Simulation summary

With RPA@r²SCAN, we obtain for CoAs2O6 in P-31m, trigonal a formation energy per atom of -1.44 eV per atom.
With WC, we obtain for ordered Sn0.25Ge0.75O2 in C2/m, monoclinic (remark: doubtful: it includes the strain energy of another functional's geometry) a formation energy per atom of -1.71 eV per atom.
With DFT-PBEsol, we obtain for Ca3Tl4Al2 in C2/m a formation energy per atom of -0.30 eV per atom.
With PET-OMat-S (machine-learned potential), we obtain for CeRuCr in Imma, orthorhombic (remark: not the ground state) a formation energy per atom of -0.08 eV per atom.
With LAK, we obtain for TaRuPd4 in F-43m (remark: doubtful: it includes the strain energy of another functional's geometry) a formation energy per atom of 0.21 eV per atom.
With DFT-PBEsol, we obtain for Ca5Pt2Sn in I4/mcm, tetragonal a formation energy per atom of -0.78 eV per atom.
With MS1, we obtain for Cs2K2CdAsP in R-3m, rhombohedral (ordered, space group R-3m, 0% unlike pairs) (remark: doubtful: it includes the strain energy of another functional's geometry) a formation energy per atom of -0.42 eV per atom.
With AM05, we obtain for Pt8Cu in I4/mmm, tetragonal (remark: doubtful: it includes the strain energy of another functional's geometry) a formation energy per atom of -0.04 eV per atom.
With PET-OMat-S (machine-learned potential), we obtain for MnWSe4 in P2/c a formation energy per atom of -0.27 eV per atom.
With DFT-PBEsol, we obtain for LiBa4Nb3O12 in Im-3m a formation energy per atom of -2.98 eV per atom.
Calculations on Ti2IrCo in R-3m, rhombohedral with DFT-r2SCAN yield a formation energy per atom of -0.74 eV per atom.
Calculations on SnZnSe2 in P3m1, trigonal with rev-vdW-DF2 yield a formation energy per atom of -0.42 eV per atom.
With DFT-r2SCAN, we obtain for ordered Hf3Ge0.5Si0.5 in Pm-3, cubic a formation energy per atom of -0.24 eV per atom.
Calculations on Hf2Nb2CN in P3m1, trigonal with vdW-DF-C09 (remark: doubtful: it includes the strain energy of another functional's geometry) yield a formation energy per atom of -0.98 eV per atom.
With DFT-HSE06, we obtain for MnCu5Sb in P4/mmm, tetragonal (remark: doubtful: it includes the strain energy of another functional's geometry) a formation energy per atom of 0.10 eV per atom.
Calculations on PdGaBr6 in P-1, triclinic with PET-MAD-S 1.6 (machine-learned potential) (remark: doubtful) yield a formation energy per atom of -0.64 eV per atom.
With MACE-MPA-0 (machine-learned potential), we obtain for WAl8 in I4/mmm, tetragonal a formation energy per atom of -0.01 eV per atom.
With DFT-r2SCAN, we obtain for ordered Cs0.5Na0.5O in C2/c, monoclinic a formation energy per atom of -1.13 eV per atom.
Calculations on AgCu2PO4 in I-42m with MACE-MPA-0 (machine-learned potential) yield a formation energy per atom of -1.20 eV per atom.
With DFT-r2SCAN, we obtain for Hf2CSb in P63/mmc, hexagonal a formation energy per atom of -0.86 eV per atom.
With DFT-HSE06, we obtain for Pd3Ge in P63/mmc a formation energy per atom of -0.48 eV per atom.
With PET-MAD-S 1.6 (machine-learned potential), we obtain for SrPb5Te6 in C2/m, monoclinic a formation energy per atom of -0.78 eV per atom.
With DFT (LDA), we obtain for In2Ni3As in R-3m (remark: doubtful: it includes the strain energy of another functional's geometry) a formation energy per atom of -0.15 eV per atom.
Calculations on LiCrTe2 in R-3m with DFT-PBEsol yield a formation energy per atom of -0.29 eV per atom.
With DFT-PBEsol, we obtain for Pb5CdSn2S8 in Cm, monoclinic a formation energy per atom of -0.52 eV per atom.
Calculations on TiPdCuIn in F-43m with MS-PBEl yield a formation energy per atom of -0.43 eV per atom.
Calculations on In2GaAlSb4 in P3m1 with PET-OMAD-S (machine-learned potential) yield a formation energy per atom of -0.08 eV per atom.
Calculations on Zn2InSb2 in P-3m1, trigonal with MACE-MPA-0 (machine-learned potential) yield a formation energy per atom of -0.03 eV per atom.
With DFT-HSE06, we obtain for Mg2RuAl in P63/mmc (remark: doubtful: it includes the strain energy of another functional's geometry) a formation energy per atom of -0.27 eV per atom.
Calculations on FeCo in Pnma with DFT-PBEsol yield a formation energy per atom of 0.09 eV per atom.
With PET-MAD-S 1.6+D3(BJ) (machine-learned potential), we obtain for SnTeSe4 in C2/m, monoclinic a formation energy per atom of -0.24 eV per atom.
Calculations on W2AlPt in Pmmm with LAK (remark: doubtful: it includes the strain energy of another functional's geometry) yield a formation energy per atom of -0.12 eV per atom.